## RuCuZn2 (C2/m), neutral Ru vacancy, 36-atom cell
DFT (PBEsol) results
density of states within about 0.4 eV of the Fermi level: 0.487 states/eV per atom

## ordered Mg0.4Cd0.6Se0.4Te0.6(100) slab (Imm2), 6.7 Å thick film
HSE06 hybrid DFT results
remark: doubtful: the cells may differ in a second way, such as a distortion that only some of them made, so their differences needn't come from the stated change
ionization energy: 5.9 eV